Computed values

Calculations on V₂OS₃ in C2/m, #12 with r2SCAN+rVV10 yield a largest atomic magnetic moment of 1.08 μ_B, a net magnetization of 0.23 T, a magnitude of the spin polarization at the Fermi level of 98 % and a lowest energy among non-FM spin configurations, referenced to FM of 4 meV per magnetic atom.